First-principles data

Compound  Space group  System  expt.  Theory  Remark  Result
Cu2CdGeSSe3  Cm  -  -  PET-OMat-S (machine-learned potential)  -  modulus of rigidity (Hill average) 22.94 GPa; aggregate Young's modulus Y (VRH) 60.92 GPa; polycrystalline Poisson's ratio ν (Hill average) 0.328; polycrystalline longitudinal elastic wave velocity v_l 4.123 km/s; polycrystalline shear wave velocity 2.087 km/s; θ_D^el 245.3 K
Bi3SbS6  Cmc21  -  -  PET-MAD-S 1.6 (machine-learned potential)  without LO-TO splitting  top zone-centre optical mode 320 cm⁻¹
6H-zinc monosulfide  -  mercury on the zinc site (site 1 of 3), 16.7% Hg substitution  undoped ZnS (6H, P63mc): band gap 3.84 eV  DD-r2SCANH  -  theoretical largest eigenvalue gap in the neighborhood of the Fermi level 2.516 eV; theoretical energy gap between occupied and unoccupied states 2.516 eV
UAuCu4  F-43m  neutral copper on the uranium site, 24-atom supercell  -  GGA-PBEsol  not the ground state  avg. 1NN radial relaxation around the defect (+ outward, − inward) -0.052 Å; displacement d_max of the most displaced host atom 0.061 Å
BaYPd2Ga2 (11-20)  P-3m1  9.0 Å thick film  -  GGA-PBEsol  -  work function 3.3 eV
LaRhSn2  Cmcm  -  -  r²SCAN  -  cell length a 4.581 Å; b 18.82 Å; lattice parameter c 4.623 Å; density ρ 7.987 g/cc; average nearest-neighbor distance 2.801 Å; shortest interatomic distance 2.547 Å
W3MoSe2Te6  P3m1  neutral Se vacancy (site 1 of 2), 36-atom cell  -  rev-vdW-DF2  -  theoretical largest eigenvalue gap in the neighborhood of the Fermi level 0.203 eV; theoretical energy gap between occupied and unoccupied states 0.203 eV
PdAl  P213  Au substituting for Pd, 1 in 16  -  r²SCAN  -  DOS within ~0.4 eV of E_F 0.206 states/eV per atom
MnFeSi  P-62m  -  -  GGA-PBEsol  -  net spin moment 1.3 Bohr magnetons per atom
LaRu2B2  Fddd  -  -  r²SCAN  -  cell length a 6.500 Å; b 9.169 Å; lattice parameter c 10.15 Å; density ρ 7.966 g/cc; average nearest-neighbor distance 2.269 Å; shortest interatomic distance 2.098 Å
MgZn3SeTe3  Pmm2  -  -  GAM  -  direction-averaged hole mass m_h (harmonic mean) 0.487 m_e; modulus of rigidity (Hill average) 19.72 GPa; aggregate Young's modulus Y (VRH) 50.03 GPa; polycrystalline Poisson's ratio ν (Hill average) 0.269; polycrystalline longitudinal elastic wave velocity v_l 3.665 km/s; polycrystalline shear wave velocity 2.062 km/s
In5Al3As8  Pm  neutral vacant arsenic site (site 8 of 8), 32-atom supercell  -  LDA  -  theoretical energy gap between occupied and unoccupied states 0.000 eV
ZrMo2O8 (zirconium(IV) molybdate)  P-3m1  zinc on the molybdenum site, 16.7% Zn substitution  -  TASK  -  theoretical largest eigenvalue gap in the neighborhood of the Fermi level 1.794 eV; theoretical energy gap between occupied and unoccupied states 0.168 eV
IrPt11Ag4  Ama2  large pair separation  -  GGA-PBEsol  -  DOS within ~0.4 eV of E_F 0.892 states/eV per atom; pair interaction energy (negative = attractive) -0.011 eV
Cd3Hg3S5Se  P1  neutral sulfur self-interstitial, 36-atom supercell, referenced to the pure elements  -  WC  doubtful: it includes the strain energy of another functional's geometry  defect formation enthalpy ΔH_f 1.6 eV
MoSi2 (moly disilicide)  Pnma  arsenic on the silicon site (10-fold site), site fraction 1/16  -  r2SCAN+D3(BJ)-ATM+SOC  -  substitutional energy 0.7 eV
PdNi2Zn3  -  (110) film, ~8 Å thick, outermost Ni replaced by Pt  -  GGA-PBEsol  -  average nearest-neighbor distance 2.511 Å; thickness excluding van der Waals radii 6.623 Å; separation between a replacement atom and the closest atom in the rest of the thin film 2.514 Å
Nb3WCo2  P4/mmm  -  -  HSE  -  DOS within ~0.4 eV of E_F 0.443 states/eV per atom; spin polarisation of the electronic states near the Fermi level 30.70 %; maximum local spin moment 1.902 μB
Rh2NiSn (110)  Fm-3m  8.6 Å thick film  -  r²SCAN  doubtful  work function 4.5 eV
Sr5Pd2Sn  Fmmm  neutral tin on the palladium site, 32-atom supercell, referenced to the pure elements  -  LDA  doubtful: it includes the strain energy of another functional's geometry  defect formation enthalpy ΔH_f -0.4 eV
BaSr4Ca8 (100)  C2/m  6.3 Å thick film  -  GGA-PBEsol  -  work function 2.7 eV
Hf3Zr6N  Cmc21  -  -  HSE  -  DOS within ~0.4 eV of E_F 0.528 states/eV per atom
HfTa2MoC4  I-4m2  neutral Mo vacancy, 32-atom cell  -  r²SCAN  -  DOS within ~0.4 eV of E_F 0.297 states/eV per atom
MgNi2In  P4/mmm  -  -  HSE  -  DOS within ~0.4 eV of E_F 0.403 states/eV per atom